the reaction Rh(C2H4)2(Cp)* → Rh(C2H4)(Cp)* + C2H4* on Rh(111) precovered with 10.2 O per nm², 1.57 nm² cell | optB88-vdW//rev-vdW-DF2 (remark: the same calculation in rev-vdW-DF2 missed its lab check on clean surfaces' barriers; includes a transfer of charge that depends on the cell, and is probably overstated) | forward activation barrier from the adsorbed reactant 0.38 eV
dissociation step *W(OH)Cl₄ → *WCl₄ + *OH on the (110) facet of W | rev-vdW-DF2 (remark: this method missed its lab check) | forward activation barrier from the adsorbed reactant 0.15 eV
elementary step MoO₂Br₂* → MoO₂Br* + Br* on O-covered Mo(110) with 10.7 preadsorbed O atoms per nm², 1.12 nm² cell | RPBE//rev-vdW-DF2 (remark: the layer rearranges into a higher form than its reference, and a lower one may exist; it may split as it lands; the layer has a lower arrangement that the search missed; the barrier may be too high, as the path starts above the reactants' lowest state) | forward activation barrier from the adsorbed reactant 0.67 eV
elementary step CCHCHCHC* + * → CCHCCHC* + H* on Co(0001) | rev-vdW-DF2 (remark: this method missed its lab check) | forward activation barrier from the adsorbed reactant 0.98 eV
CH₂NH₂(a) → CH₂NH(a) + H(a) on IrAl(110)-Al/Ir | rev-vdW-DF2 (remark: this method missed its lab check) | forward activation barrier from the adsorbed reactant 0.97 eV
the reaction SiIN(C(CH3)(NCH3))(CH3)* → SiN(C(CH3)(NCH3))(CH3)* + I* on Sc/Si-terminated ScSi(010) (axes c < a < b) | rev-vdW-DF2 (remark: this method missed its lab check; the program warned about an electronic state; the barrier may be far too high, as the path may not begin at the reactant's lowest pose) | forward activation barrier from the adsorbed reactant 1.23 eV
SiCl₂N(C(CH₃)(NCH₃))(CH₃)* → SiClN(C(CH₃)(NCH₃))(CH₃)* + Cl* on the Ni/Si-terminated NiSi(111) surface | r2SCAN+rVV10//rev-vdW-DF2 (remark: the same calculation in rev-vdW-DF2 missed its lab check) | forward activation barrier from the adsorbed reactant 0.60 eV
loss of a C atom from CCHCHCHCC* to the Ir(211) surface, leaving CCHCHCHC* + C* | optB88-vdW//rev-vdW-DF2 (remark: the same calculation in rev-vdW-DF2 missed its lab check) | forward activation barrier from the adsorbed reactant 0.74 eV
CHCHC* → CHCC* + H* on C49 TiSi₂(021) (Si-terminated, a < c < b setting) | rev-vdW-DF2 (remark: this method missed its lab check; a much lower path may exist) | forward activation barrier from the adsorbed reactant 1.53 eV
elementary step Ru(CH₂CHCH₂)₂* + * → Ru(CH₂CHCH₂)(CH₂CCH₂)* + H* on Ru(0001) | optB88-vdW//rev-vdW-DF2 (remark: the same calculation in rev-vdW-DF2 missed its lab check; the barrier may be far too high, as the path may not begin at the reactant's lowest pose) | forward activation barrier from the adsorbed reactant 0.65 eV
reaction Al(N(CH3)2)(acac)* → Al(N(CH3)2)* + acac* on Al-terminated θ-CuAl2(001), acac: acetylacetonate | r2SCAN+rVV10//rev-vdW-DF2 (remark: the same calculation in rev-vdW-DF2 missed its lab check; DFT didn't follow the whole path) | forward activation barrier from the adsorbed reactant 1.10 eV
surface reaction AlH₃Br* → AlH₂Br* + H* on the Al-terminated γ-TiAl(110) surface | rev-vdW-DF2 (remark: this method missed its lab check; a bond is so stretched that an adsorbate may be little more than its pieces) | forward activation barrier from the adsorbed reactant 0.13 eV
Me-amd* + SiH₃* formation from SiH₃N(C(CH₃)(NCH₃))(CH₃)* on (100)-oriented, Co/Si-terminated CoSi, Me-amd: N,N'-dimethylacetamidinate | optB88-vdW//rev-vdW-DF2 (remark: the same calculation in rev-vdW-DF2 missed its lab check; it probably has a faster way to split; only an estimate, as no saddle converged) | forward activation barrier from the adsorbed reactant 0.17 eV | transition-state energy relative to the gas-phase reactant -2.48 eV
scission of chemisorbed W(CH₃) into adsorbed W and adsorbed CH₃ on tetragonal WSi₂(112) terminated by Si | optB88-vdW//rev-vdW-DF2 (remark: the same calculation in rev-vdW-DF2 missed its lab check; the saddle has no imaginary mode on a rigid slab; an earlier saddle may be higher) | forward activation barrier from the adsorbed reactant 0.36 eV
fragmentation of adsorbed Al(CH₃O)(CH₃)₂ into Al(CH₃)₂ and CH₃O adspecies on Al-terminated Al₃Ta(110) | rev-vdW-DF2 (remark: this method missed its lab check) | forward activation barrier from the adsorbed reactant 0.75 eV | transition-state energy relative to the gas-phase reactant -1.24 eV
splitting of surface-bound C₂H₄ into 2 surface-bound CH₂ fragments on silicon-terminated NbSi₂(101̄2) | RPBE//rev-vdW-DF2 | forward activation barrier from the adsorbed reactant 1.09 eV | transition-state energy relative to the gas-phase reactant 0.61 eV
fragmentation of cyclo[C(CH₂CH₃)(SiI₂)CHCHCHCH] into ethylcyclopentadienyl and SiI₂ (all species adsorbed) on the Ru/Si-terminated (110) plane of RuSi in its CsCl-type phase | RPBE//rev-vdW-DF2 | forward activation barrier from the adsorbed reactant 1.22 eV
Mo(HF)(NH)F₂* → Mo(NH)F₂* + HF* on the Mo/N-terminated β-Mo₂N(001) surface | r2SCAN+rVV10//rev-vdW-DF2 (remark: the same calculation in rev-vdW-DF2 missed its lab check) | forward activation barrier from the adsorbed reactant 0.56 eV
cyclo[CH(SiH)CHCHCHCH]* → cyclo[CH(Si)CHCHCHCH]* + H* on Co/Si-terminated CoSi₂(110) | RPBE//rev-vdW-DF2 (remark: the saddle has no imaginary mode on a rigid slab) | forward activation barrier from the adsorbed reactant 0.05 eV
decomposition of adsorbed Ti(HI)NI to adsorbed TiNI and adsorbed HI on N/Ti-terminated TiN(100) | rev-vdW-DF2 (remark: this method missed its lab check; the top lies below the separated reactants or products) | forward activation barrier from the adsorbed reactant 0.40 eV
dissociation of adsorbed Ta(HCl)(NH)Cl₃ to adsorbed Ta(NH)Cl₃ and HCl on N-terminated ε-TaN(101̄1) | optB88-vdW//rev-vdW-DF2 (remark: the same calculation in rev-vdW-DF2 missed its lab check; a reactant or product has no intact minimum) | forward activation barrier from the adsorbed reactant 0.05 eV
the reaction CH2NH2* → CH2NH* + H* on Al/Co-terminated CoAl(110) | RPBE//rev-vdW-DF2 | forward activation barrier from the adsorbed reactant 0.90 eV
dissociation of adsorbed SiF₃N(CH₃)₂ into adsorbed SiF₂N(CH₃)₂ and an adsorbed F atom on Si-terminated MnP-type RhSi(011) (axes b < a < c) | optB88-vdW//rev-vdW-DF2 (remark: the same calculation in rev-vdW-DF2 missed its lab check; the saddle is mainly another motion than the bond's breaking) | forward activation barrier from the adsorbed reactant 0.28 eV | transition-state energy relative to the gas-phase reactant -0.68 eV
reaction cyclo[C(CH)CCHCHCH]* → cyclo[CCCHCHCH]* + CH* on Al/Sc-terminated Al3Sc(111) | rev-vdW-DF2 (remark: this method missed its lab check) | forward activation barrier from the adsorbed reactant 1.13 eV